Computed values

IrMoO5 (Amm2) | DFT (LDA) (remark: doubtful: it includes the strain energy of another functional's geometry) | ΔHf: -1.7 eV/atom
CoNi12Au3 (P4/mmm) | DFT-PBEsol | B0: 217 GPa
BaCaPt (P4/nmm, No. 129) | DFT-HSE06 (remark: doubtful) | near-Fermi-level density of states (DOS, window half-width ≈ 0.2 eV): 0.414 states/eV per atom
GdCuAl4Ge2 (R-3m, No. 166) | DFT-PBEsol | net spin moment: 0.9 μ_B/atom
L12 Fe3Ga, uniaxial strain ∥ [111]: -0.75% | LDA (VWN) | near-Fermi-level density of states (DOS, window half-width ≈ 0.2 eV): 0.647 states/eV per atom | average vF: 2.555 10⁵ m/s | near-EF spin polarization: 5.18 % | largest local magnetic moment (spin contribution): 2.258 Bohr magnetons [expt.: unstrained Fe3Ga (Fm-3m): ordered moment 2.18 μB (for Fe, 298 K, site D)]
BaSbH (P1, No. 1), (010)-plane biaxial strain: -3% | DFT-PBEsol | avg. in-plane stress (+ = tension): -1.647 GPa
Zr3TaV8 (R3m, No. 160) | SevenNet-0 (machine-learned potential) | c44: 13.75 GPa | isotropic Poisson ratio (VRH): 0.455 | longitudinal wave velocity of the polycrystalline aggregate: 4.934 km/s | transverse wave speed cT in a polycrystalline solid: 1.424 km/s | θD from the mean sound velocity: 191.1 K
GaAl3As2P2 (Pm, No. 6), uniaxial strain ∥ [010]: -1.5% | GFN1-xTB (tight binding) | E_strain: 1.445 meV atom⁻¹ | σ_uniaxial (tensile > 0): -1.445 GPa